DFT results

We ran r2SCAN on YFe2Ge3 (Cmmm) and found that its density ρ is 7.03 g/cc, its signed distance to the hull of all other phases (positive above) is 273 meV per atom, its atomization energy per atom is 4.30 eV/atom and its DOS at the Fermi level is 0.36 per eV per atom.
When NbO2 (P63/mmc) (ISPIN = 1) is calculated with r2SCAN, the E_form is -2.41 eV/atom. Measurements on NbO2 (I41/a) find a formation enthalpy of -796.2 kJ/mol (298 K).